Calculated properties

PW6B95-D3(BJ) on a saddle from the learned potential OrbMol-v2 predicts that the gas-phase oxidative addition Ru(PhEt) + CH4 → RuH(PhEt)(CH3) (PhEt: ethylbenzene) (remark: not checked against measurements; DFT didn't confirm this saddle) has a ΔE$_{el}$(separated reactants → TS) for step 1 of 2 on the singlet potential energy surface of 85.4 kJ mol⁻¹ and a ΔE$_{el}$(separated reactants → TS) for step 2 of 2 on the singlet potential energy surface of 24.7 kJ mol⁻¹. PW6B95-D3(BJ) on a saddle from the learned potential OrbMol-v2 predicts that the gas-phase reaction Zr(CH$_{3}$O)$_{3}$Cl + CH$_{3}$OH → Zr(CH$_{3}$O)$_{4}$ + HCl (remark: not checked against measurements; DFT didn't confirm this saddle) has a singlet TS electronic energy with respect to the isolated reactants of 22.1 kJ mol⁻¹. PW6B95-D3(BJ) on a saddle from the learned potential OrbMol-v2 gives the gas-phase abstraction reaction between Rh(Me-amd)(CO)$_{2}$ and fluorine atoms producing Rh(CH$_{3}$NC(CH$_{2}$)NCH$_{3}$)(CO)$_{2}$ plus HF (Me-amd: N,N'-dimethylacetamidinate) (remark: not checked against measurements; DFT didn't confirm this saddle) an electronic energy of the doublet transition state relative to the separated reactants of -117.8 kJ mol⁻¹. ωB97M-V on a saddle from the learned potential OrbMol-v2 predicts that NiCl$_{2}$ + N$_{2}$O → NiOCl$_{2}$ + N$_{2}$ (O transfer, gas phase) (remark: not checked against measurements; DFT didn't confirm this saddle; a far lower saddle may exist) has an electronic energy of the transition state with respect to the separated reactants, triplet pathway of 190.7 kJ mol⁻¹. r²SCAN-D4 on a saddle from the learned potential OrbMol-v2 gives the oxidative addition IrCl3(g) + Si2H6(g) → Ir(SiH3)2Cl3(g) (remark: not checked against measurements; DFT didn't confirm this saddle; strong spin-orbit coupling is left out) a singlet TS electronic energy with respect to the isolated reactants of -104.3 kJ mol⁻¹. ωB97M-V on a saddle from the learned potential OrbMol-v2 gives Pt(CH$_{3}$)$_{2}$(CO) + HI → PtH(CH$_{3}$)$_{2}$I(CO) (gas phase, oxidative addition) (remark: not checked against measurements; DFT didn't confirm this saddle) a ΔE$_{el}$(separated reactants → TS) for step 2 of 2 on the singlet potential energy surface of -59.2 kJ mol⁻¹. PW6B95-D3(BJ) on a saddle from the learned potential OrbMol-v2 predicts that the exchange reaction Ti(CH$_{3}$)Cl$_{3}$(g) + Al(C$_{2}$H$_{5}$)$_{3}$(g) → Ti(C$_{2}$H$_{5}$)(CH$_{3}$)Cl$_{2}$(g) + Al(C$_{2}$H$_{5}$)$_{2}$Cl(g) (remark: not checked against measurements; DFT didn't confirm this saddle) has a ΔE$_{el}$(separated reactants → TS) for step 2 of 2 on the singlet potential energy surface of -35.1 kJ mol⁻¹. ωB97M-V on a saddle from the learned potential OrbMol-v2 predicts that the exchange reaction RhF$_{6}$(g) + Ga(CH$_{3}$)$_{3}$(g) → Rh(CH$_{3}$)F$_{5}$(g) + Ga(CH$_{3}$)$_{2}$F(g) (remark: not checked against measurements; DFT didn't confirm this saddle) has a transition-state electronic energy relative to the separated reactants (quartet path, step 2 of 2) of -273.0 kJ/mol. ωB97M-V on a saddle from the learned potential OrbMol-v2 predicts that Co(tmeda)Cl$_{2}$ + Cl → Co(CH$_{3}$N(CH$_{2}$)CH$_{2}$CH$_{2}$N(CH$_{3}$)CH$_{3}$)Cl$_{2}$ + HCl in the gas phase (tmeda: tetramethylethylenediamine) (remark: not checked against measurements; DFT didn't confirm this saddle) has an electronic energy of the transition state with respect to the separated reactants, triplet pathway of 47.9 kJ mol⁻¹. ωB97M-V on a saddle from the learned potential OrbMol-v2 predicts that the gas-phase protolysis Cu(hfac)(cod) + HCl → Cu(cod)Cl + Hhfac (Hhfac: hexafluoroacetylacetone (enol), cod: 1,5-cyclooctadiene, hfac: hexafluoroacetylacetonate) (remark: not checked against measurements; DFT didn't confirm this saddle) has a singlet TS electronic energy with respect to the isolated reactants of -3.3 kJ mol⁻¹. PW6B95-D3(BJ) on a saddle from the learned potential OrbMol-v2 gives the gas-phase protolysis Ta(NH2)3Br2 + NH3 → Ta(NH2)4Br + HBr (remark: not checked against measurements; DFT didn't confirm this saddle) a singlet TS electronic energy with respect to the isolated reactants of 47.9 kJ mol⁻¹. r²SCAN-D4 on a saddle from the learned potential OrbMol-v2 predicts that the gas-phase oxidative addition Ru(CH3)Cp(CO) + CH4 → RuH(CH3)2Cp(CO) (remark: not checked against measurements; DFT didn't confirm this saddle) has a ΔE$_{el}$(separated reactants → TS) for step 1 of 2 on the singlet potential energy surface of -8.6 kJ mol⁻¹. PW6B95-D3(BJ) on a saddle from the learned potential OrbMol-v2 predicts that the gas-phase oxidative addition Cu(acac) + SiH4 → CuH(SiH3)(acac) (acac: acetylacetonate) (remark: not checked against measurements; DFT didn't confirm this saddle) has a triplet TS1 electronic energy versus separated reactants, 2-step path of 209.2 kJ mol⁻¹ and a triplet TS2 electronic energy versus separated reactants, 2-step path of 260.7 kJ mol⁻¹. PBE0-D3(BJ) on a saddle from the learned potential OrbMol-v2 predicts that the gas-phase ligand exchange TiCpCl3 + AlH3 → TiHCl3 + AlH2Cp (remark: not checked against measurements; DFT didn't confirm this saddle) has a ΔE$_{el}$(separated reactants → TS) for step 2 of 2 on the singlet potential energy surface of -8.8 kJ mol⁻¹. PBE0-D3(BJ) on a saddle from the learned potential OrbMol-v2 gives RhH(PF$_{3}$)$_{3}$ + H$_{2}$ → RhH$_{3}$(PF$_{3}$)$_{3}$ (gas phase, oxidative addition) (remark: not checked against measurements; DFT didn't confirm this saddle) a ΔE$_{el}$(separated reactants → TS) for step 1 of 2 on the singlet potential energy surface of -9.2 kJ mol⁻¹. PBE0-D3(BJ) on a saddle from the learned potential OrbMol-v2 gives the gas-phase oxidative addition Cu(hfac) + NH3 → CuH(hfac)(NH2) (hfac: hexafluoroacetylacetonate) (remark: not checked against measurements; DFT didn't confirm this saddle) an electronic energy of the transition state with respect to the separated reactants, triplet pathway of 294.8 kJ mol⁻¹. r²SCAN-D4 on a saddle from the learned potential OrbMol-v2 predicts that the gas-phase ligand exchange MoO2(C2H5)Cl + Zn(C2H5)2 → MoO2(C2H5)2 + Zn(C2H5)Cl (remark: not checked against measurements; DFT didn't confirm this saddle) has a singlet TS electronic energy with respect to the isolated reactants of -21.5 kJ mol⁻¹. ωB97M-V on a saddle from the learned potential OrbMol-v2 gives the exchange reaction MoO$_{2}$F$_{2}$(g) + TiCl$_{4}$(g) → MoO$_{2}$ClF(g) + TiCl$_{3}$F(g) (remark: not checked against measurements; DFT didn't confirm this saddle) a ΔE$_{el}$(separated reactants → TS) for step 1 of 2 on the singlet potential energy surface of -14.9 kJ mol⁻¹. PBE0-D3(BJ) on a saddle from the learned potential OrbMol-v2 gives the gas-phase ligand transfer PtH(CH$_{3}$)(1,5-cod) + AlH$_{3}$ → PtH$_{2}$(1,5-cod) + AlH$_{2}$(CH$_{3}$) (cod: 1,5-cyclooctadiene) (remark: not checked against measurements; DFT didn't confirm this saddle) a ΔE$_{el}$(separated reactants → TS) for step 2 of 2 on the singlet potential energy surface of -100.2 kJ mol⁻¹. ωB97M-V on a saddle from the learned potential OrbMol-v2 predicts that the gas-phase reaction Ti(N(CH3)2)4 + cyclo[NHSiH2NHSiH2] → Ti(NHSiH2NHSiH2N(CH3)2)(N(CH3)2)3 (second reactant: a molecular model of a silazane ring of two Si; surface modeled: silicon nitride) (remark: not checked against measurements; DFT didn't confirm this saddle; a structure keeps a stray imaginary mode) has a singlet TS electronic energy with respect to the isolated reactants of -30.3 kJ mol⁻¹. PW6B95-D3(BJ) on a saddle from the learned potential OrbMol-v2 gives the exchange reaction WO(CH$_{3}$)Cl$_{3}$(g) + Al(CH$_{3}$)$_{3}$(g) → WO(CH$_{3}$)$_{2}$Cl$_{2}$(g) + Al(CH$_{3}$)$_{2}$Cl(g) (remark: not checked against measurements; DFT didn't confirm this saddle) a ΔE$_{el}$(separated reactants → TS) for step 1 of 2 on the singlet potential energy surface of -39.4 kJ mol⁻¹. PBE0-D3(BJ) on a saddle from the learned potential OrbMol-v2 gives the gas-phase oxidative addition Ir(CH2CHCH2)(CO)3 + SiH4 → IrH(CH2CHCH2)(SiH3)(CO)3 (remark: not checked against measurements; DFT didn't confirm this saddle) a singlet TS electronic energy with respect to the isolated reactants of 38.2 kJ mol⁻¹. PW6B95-D3(BJ) on a saddle from the learned potential OrbMol-v2 gives the gas-phase addition MoO2(acac)2 + NH3 → Mo(NH2O)(acac)2(OH) (acac: acetylacetonate) (remark: not checked against measurements; DFT didn't confirm this saddle) a ΔE$_{el}$(separated reactants → TS) for step 2 of 2 on the singlet potential energy surface of 256.6 kJ mol⁻¹.